With LAK ΔSCF on r²SCAN geometries, we obtain for an Al atom (bonded to 1 N at 1.84 Å and 7 Ti at 2.79 to 3.17 Å; bonded to the added N; in the electrode's outer plane) at N on O's site (1.6 Å into the amorphous HfO2 from the electrode's outer plane) in a stack of amorphous HfO₂ sandwiched between Ti₃AlC(001) electrodes (remark: atoms' shifts narrowly missed their lab check; one small model of the interface; the stack's own moments are left out) an Al 2p CEBE (zero at E_F, scale calibrated to one measured line) of 72.42 eV.